First-principles data

Within DFT (PBEsol), Pca2₁ Hf0.25Zr0.75O2 with 12.5% La on cation sites, compensated by vacancies on 3.12% of O sites (stress-free, one Zr21Hf7La4O62 SQS, monodomain, 1 = long axis, 3 = polarization direction with fluorite as the nonpolar reference) (remark: not checked against measurements; the polar phase is strongly distorted) is found to have an elastic modulus C44 of 64 GPa, an elastic modulus C55 of 57 GPa and an elastic modulus C66 of 74 GPa.

Within r2SCAN meta-GGA, Pca2₁ Hf0.75Zr0.25O2 with 12.5% Sc on cation sites, compensated by vacancies on 3.12% of O sites (stress-free, one Hf21Zr7Sc4O62 SQS, monodomain, 1 = long axis, 3 = polarization direction with fluorite as the nonpolar reference) (remark: not checked against measurements) is found to have an elastic modulus C44 of 72 GPa, an elastic modulus C55 of 58 GPa and an elastic modulus C66 of 93 GPa.